DFT results

At the GGA-PBEsol level, sodium lithium beryllium sulfide (NaLiBeS₂) [Ima2] shows a mean atomic volume of 16.4 Å3/atom. According to rVV10, AuAlSSe [Pm] (on the lattice of InAlSSe) has a DOS within ~0.2 eV of EF of 0.527 states/eV per atom. According to HSE06 hybrid DFT, ZrRuPdGa intermetallic [I4̄m2] has a mean atomic volume of 15.7 Å3/atom. At the r2SCAN meta-GGA level, In3GaP4 [P-43m] shows a mean atomic volume of 24.3 Å3/atom.